Calculated properties

Calculations on tetragonal ordered TlCd0.5Zn0.5F3 in P4/mmm, No. 123 (at 2 GPa) with B3PW91 (remark: doubtful: the step to a band edge, which was taken from another method's bands, may not hold here) yield a calculated bandgap energy of 5.32 eV.